DFT results

α-cristobalite SiO2(101) with 4.9 single silanols per nm², band of the rock of CH3 bonded to Hf (the lower in wavenumber of 2 such; one mode per cell) at the reacting site after the step O-H* + Hf(MeCp)2Me(OMe) → O-Hf(MeCp)2Me* + MeOH, 1.6 nm² cell | GGA-PBEsol (remark: such values missed their lab check in r2SCAN+rVV10; the product may have lower forms) | harmonic wavenumber: 584 cm-1
H-passivated Ge(100)-2×1 surface made up of H–Ge–Ge–H dimers, band of the Ge-N stretch of N bonded to two C and Ge (mixed with the symmetric N-C stretch of CH3 bonded to N; one mode per cell) at the reacting site after the step Ge-H* + SiMe3(NMe2) → Ge-NMe2* + SiHMe3, cell area 1.3 nm² | GGA-PBEsol (remark: the product may have lower forms) | harmonic wavenumber: 545 cm-1
clean (111) surface of rhodium, band of the in-plane vibration of H bonded to three Rh (the lower in wavenumber of 2 such; 2 modes per cell) at the reacting site after the step H2 → H* + H* (H2 dissociates at a bond to H), cell area 1.0 nm² | rev-vdW-DF2 (remark: such values missed their lab check in r2SCAN+rVV10; the product may have lower forms) | harmonic wavenumber (intensity-weighted mean): 712 cm-1
β-Si3N4(10-10) with 4.5 NH2 and 4.5 NH per nm², band of the N-H stretch of hydrogen-bonded NH bonded to two Si (one mode per cell) at the reacting site after the step N-H* + SiMe3(NMe2) → N-SiMe3* + HNMe2, 1.3 nm² cell | r2SCAN+rVV10 (remark: such values missed their lab check in r2SCAN+rVV10; the product may have lower forms) | harmonic wavenumber: 3353 cm-1 | harmonic wavenumber with D in place of H: 2447 cm-1
hydroxylated m-HfO2(-111) (2.3 terminal OH and 2.3 μ-OH per nm²), band of the Zr-O stretch of OH bonded to Hf and Zr (mixed with the bend of OH bonded to Hf and Zr; one mode per cell) at the reacting site after the step O-H* + ZrCl4 → O-ZrCl3* + HCl, cell area 1.3 nm² | GGA-PBEsol (remark: such values missed their lab check in r2SCAN+rVV10; the product may have lower forms; less sure, as it couples to atoms that were held) | harmonic wavenumber: 588 cm-1
zinc-blende SiGe (space group F-43m), defect pair of boron at the silicon position and antimony at the silicon position, an ordered alloy, charge 0, Cs symmetry, local vibrational mode: the highest of 3 | HSE06 at r2SCAN's lattice | harmonic wavenumber (64-site cell, one k-point): 577 cm-1
bare Ru(0001), band of the bend of CH bonded to two C and Ru (mixed with the C-C stretch of CH bonded to two C and Ru; the highest in wavenumber of 7 such; one mode per cell) at the reacting site after the step C5H5* → C5H4* + H* (earlier: Cp is adsorbed alone), 1.0 nm² cell | GGA-PBEsol (remark: such values missed their lab check in r2SCAN+rVV10; the product may have lower forms) | harmonic wavenumber: 1275 cm-1
amorphous InGaZnO4 with 6.9 OH/nm², band of the bend of OH bonded to Ga and Hf (the higher in wavenumber of 2 such; one mode per cell) at the reacting site after the step O-HfCl3* + H2O → O-HfCl2(OH)* + HCl (earlier: HfCl4 binds at O-H and loses Cl as HCl), cell area 1.2 nm² | rev-vdW-DF2 (remark: such values missed their lab check in r2SCAN+rVV10; one small patch, and a learned potential made the glass; other bonds also changed, which the equation doesn't show; the product may have lower forms) | harmonic wavenumber: 954 cm-1
p(2×2)-O on Ir(111) at a quarter monolayer in fcc hollows, band of the C-C stretch of CH bonded to two C and Ru (mixed with the bend of CH bonded to two C and Ru; C-C stretch of CH2 bonded to two C; the 3rd highest in wavenumber of 4 such; one mode per cell) at the reacting site after the step Ru(EtCp)2 → C14H17Ru* + H* (Ru(EtCp)2 dissociates at a C-H bond of an ethyl's CH3), cell area 1.0 nm² | rev-vdW-DF2 (remark: such values missed their lab check in r2SCAN+rVV10; the product may have lower forms) | harmonic wavenumber: 1205 cm-1
4H-SiC (space group P63mc), S on C's site next to Si on C's site, 4H polytype, charge 0, C1 symmetry, local vibrational mode: the 2nd highest of 3, in a phonon gap | PBEsol at r2SCAN's lattice (remark: its lab check passed, but had no case like this) | harmonic wavenumber: 656 cm-1
wurtzite GaN (space group P63mc), Mn on Ga's site next to interstitial Be, charge +2, Cs symmetry, local vibrational mode: the 2nd highest of 7 | PBEsol at r2SCAN's lattice | harmonic wavenumber: 809 cm-1
Si(111) surface with all other sites capped by H, band of the scissor of SiH2 bonded to Cl and Si (one mode per cell) at the reacting site after the step SiH2Cl2(g) → SiH2Cl* + Cl* (at two neighbouring top atoms (bare Si and bare Si)), cell area 1.2 nm² | r2SCAN+rVV10 (remark: the product may have lower forms) | harmonic wavenumber: 928 cm-1 | harmonic wavenumber with D in place of H: 671 cm-1